DFT results

DFT (r2SCAN) run on CoRh2Zn (space group Fm-3m) finished: DOS(EF) = 0.80 per eV per atom
DFT (r2SCAN) run on YMn4B (space group P6/mmm) finished: DOS(EF) = 0.83 per eV per atom